GeSiCSn in R3m (biaxially strained by -1% in the (0001) plane) was studied in PBE, where its ε⊥ (normal to the (0001) plane) equals 0.327 %.
Within PBE+D3(BJ), ordered W0.25Mo0.75SSe in P3m1 (biaxially strained by -1.2% in the (0001) plane) is found to have an ε⊥ (normal to the (0001) plane) of 0.457 %.
Within PBEsol, hexagonal close-packed ruthenium metal (biaxially strained by +1% in the (0001) plane) is found to have an ε⊥ (normal to the (0001) plane) of -0.571 %.
Within PBE, Si5C3Ge2 in R3m (biaxially strained by +3% in the (0001) plane) is found to have an ε⊥ (normal to the (0001) plane) of -2.158 %.
ordered Cd0.5Zn0.5TiO3 in R3 (biaxially strained by +1% in the (0001) plane) was studied in PBEsol, where its ε⊥ (normal to the (0001) plane) equals -0.938 %.
Within PBE, YbMg2Bi2 in P-3m1 (+2.4% biaxial strain in the (0001) plane) is found to have an ε⊥ (normal to the (0001) plane) of -1.396 %.
ordered Ta0.5Nb0.5N in P-6m2 (biaxially strained by +2% in the (0001) plane) was studied in PBE, where its ε⊥ (normal to the (0001) plane) equals -1.033 %.
Within PBE, ordered Hf1.5Zr0.5NbN3 in P3m1 (biaxially strained by -1% in the (0001) plane) is found to have an ε⊥ (normal to the (0001) plane) of 0.904 %.
Within PBEsol, 27R-silicon carbide in R3m (biaxially strained by +1.2% in the (0001) plane) is found to have an ε⊥ (normal to the (0001) plane) of -0.245 %.
ordered Ga0.5Al0.5N in P3m1 (biaxially strained by +3.6% in the (0001) plane) was studied in PBE, where its ε⊥ (normal to the (0001) plane) equals -1.339 %.
Zr3Si3N8 in R3 (biaxially strained by +2.4% in the (0001) plane) was studied in r2SCAN, where its ε⊥ (normal to the (0001) plane) equals -1.328 %.
Within PBEsol, SnTi2MnO6 in R3 (biaxially strained by +1.5% in the (0001) plane) is found to have an ε⊥ (normal to the (0001) plane) of -1.714 %.
AlGaInSb3 in P3m1 (biaxially strained by +1.5% in the (0001) plane) was studied in PBE, where its ε⊥ (normal to the (0001) plane) equals -0.756 %.
Within PBE, Cs6OBr4 in R-3c (biaxially strained by -1.6% in the (0001) plane) is found to have an ε⊥ (normal to the (0001) plane) of 0.817 %.
MgCd2SeTe2 in P3m1 (biaxially strained by +1% in the (0001) plane) was studied in PBE, where its ε⊥ (normal to the (0001) plane) equals -0.778 %.
Within PBEsol, Mn3Ni3AsP2 in P-6 (-1.2% biaxial strain in the (0001) plane) is found to have an ε⊥ (normal to the (0001) plane) of 1.311 %.
InAl4N5 in R-3m (-1.5% biaxial strain in the (0001) plane) was studied in PBEsol, where its ε⊥ (normal to the (0001) plane) equals 0.397 %.
GaInS3 in R3c (biaxially strained by +1.5% in the (0001) plane) was studied in r2SCAN, where its ε⊥ (normal to the (0001) plane) equals -1.043 %.
ordered W0.125Mo0.875N in P3m1 (biaxially strained by -0.5% in the (0001) plane) was studied in r2SCAN, where its ε⊥ (normal to the (0001) plane) equals 0.300 %.
ilmenite MnCoO3 (biaxially strained by -0.8% in the (0001) plane) was studied in PBEsol (remark: not the ground state), where its ε⊥ (normal to the (0001) plane) equals 0.794 %.
Within PBEsol, WC-type niobium mononitride (biaxially strained by +1% in the (0001) plane) is found to have an ε⊥ (normal to the (0001) plane) of -0.351 %.
ZrHfAl4C5 in R3m (biaxially strained by +0.8% in the (0001) plane) was studied in PBE, where its ε⊥ (normal to the (0001) plane) equals -0.341 %.
Within PBEsol, ordered Sn0.5Ge0.5AlO3 in R3 (biaxially strained by +1.2% in the (0001) plane) is found to have an ε⊥ (normal to the (0001) plane) of -0.669 %.
Within PBEsol, W4Hf9S in P6_3/mmc (biaxially strained by +2% in the (0001) plane) is found to have an ε⊥ (normal to the (0001) plane) of -1.569 %.
Within PBE, Na2SO in P31m (biaxially strained by -1% in the (0001) plane) is found to have an ε⊥ (normal to the (0001) plane) of 0.491 %.
Within PBE, Zn5CdS6 in P3m1 (biaxially strained by +3% in the (0001) plane) is found to have an ε⊥ (normal to the (0001) plane) of -1.772 %.
Within r2SCAN, InGa5N6 in P3m1 (biaxially strained by +0.5% in the (0001) plane) is found to have an ε⊥ (normal to the (0001) plane) of -0.248 %.
delta-tungsten mononitride in P-6m2 (biaxially strained by -2.25% in the (0001) plane) was studied in PBEsol, where its ε⊥ (normal to the (0001) plane) equals 1.787 %.
Y2La4O9 in R3 (biaxially strained by -0.5% in the (0001) plane) was studied in PBEsol, where its ε⊥ (normal to the (0001) plane) equals 0.610 %.
cadmium(II) chloride in R-3m (biaxially strained by +1% in the (0001) plane) was studied in PBE+D3(BJ), where its ε⊥ (normal to the (0001) plane) equals -0.987 %.
Within rVV10, GeIn3SbSe7 in P3m1 (-1.5% biaxial strain in the (0001) plane) is found to have an ε⊥ (normal to the (0001) plane) of 1.628 %.
Within PBE+D3(BJ), ReMo2WS8 in P3m1 (biaxially strained by +1% in the (0001) plane) is found to have an ε⊥ (normal to the (0001) plane) of -0.462 %.